Simulation summary

We ran GGA-PBEsol on the (10-10) surface plane of hexagonal Nb2FeGa3 (P63/mmc) (4.4 Å film) and found that its mean distance to the nearest neighbour is 2.466 Å, its distance between the film's outermost nuclei is 2.947 Å and its shortest distance between two atoms is 2.445 Å.